Calculated properties

At the harmonic transition-state theory on r²SCAN+rVV10//rev-vdW-DF2 level, the reaction CuH* + H* → Cu* + H2* on Al/Cu-terminated θ-CuAl2(101) (remark: the same calculation in rev-vdW-DF2 missed its lab check on barriers; the saddle is only one stage's, and another may be higher; DFT didn't follow the whole path) shows a log10 of the forward rate coefficient in s⁻¹ per surface site at 200 °C, for unit coverages of the reactants of 2.2, a log10 of the forward rate coefficient in s⁻¹ per surface site at 300 °C, for unit coverages of the reactants of 4.2, a log10 of the forward rate coefficient in s⁻¹ per surface site at 400 °C, for unit coverages of the reactants of 5.6 and a log10 of the reverse rate constant in s⁻¹ at 300 °C, per site at unit coverages of 5.8.